According to r²SCAN on HSE06 geometries, a pair made of a hydrogen interstitial and a phosphorus-for-carbon substitution in 4H-CSi [P6₃mc, No. 186] (4H polytype, charge +1, spin 1/2, on the hexagonal site of C, about Cs symmetry, nucleus: H with 1 P at 1.72 Å and 1 Si at 1.95 Å, part of the defect and with the most spin) (remark: this charge is never the stable one) has a ¹H isotropic hyperfine coupling constant of 810 MHz, an axial component b of the ¹H hyperfine tensor (with A∥ = a + 2b) of 2.35 MHz and a spin-up minus spin-down electron count in the atom's Voronoi cell of 0.364 electrons. At the PBEsol on HSE06 geometries level, N on O's site next to interstitial H in monoclinic HfO2 [P21/c] (charge +1, spin 1/2, on the O site with 3 Hf at a mean 2.08 Å, about C1 symmetry, nucleus: H with 1 N at 1.03 Å and 1 Hf at 2.47 Å, part of the defect, 1.03 Å from the atom with the most spin) (remark: this charge is never the stable one) shows a ¹H isotropic hyperfine coupling constant of -33.2 MHz, an axial component b of the ¹H hyperfine tensor (with A∥ = a + 2b) of 21.1 MHz and a spin-up minus spin-down electron count in the atom's Voronoi cell of 0.035 electrons. According to HSE06, a pair made of a hydrogen interstitial and silicon on the nitrogen site in β-N₄Si₃ [P6₃/m, No. 176] (charge -1, spin 1/2, on the N site with 3 Si at a mean 1.74 Å, about C1 symmetry, nucleus: H with 1 Si at 1.57 Å, part of the defect, 1.57 Å from the atom with the most spin) (remark: this charge is never the stable one) has a ¹H isotropic hyperfine coupling constant of 345 MHz, an axial component b of the ¹H hyperfine tensor (with A∥ = a + 2b) of 1.09 MHz, a spin-up minus spin-down electron count in the atom's Voronoi cell of 0.207 electrons, a PAW-sphere s spin population of the atom of 0.089 electrons and a spin-up minus spin-down p occupation in the atom's PAW sphere of -0.001 electrons. At the r²SCAN on HSE06 geometries level, a vacancy of Al next to interstitial H in α-Al2O3 [R-3c] (charge -1, spin 1/2, about C1 symmetry, nucleus: H with 1 O at 0.98 Å, part of the defect, 2.49 Å from the atom with the most spin) shows a ¹H isotropic hyperfine coupling constant of 0.02 MHz, an axial component b of the ¹H hyperfine tensor (with A∥ = a + 2b) of 4.07 MHz and a spin-up minus spin-down electron count in the atom's Voronoi cell of 0.002 electrons.